Calculated properties

Q: What does HSE12 give for Ti substituting for Nb in NbV2 [Fd-3m] (1 in 8)?
A: The DOS within ~0.4 eV of EF is 1.055 states/eV per atom.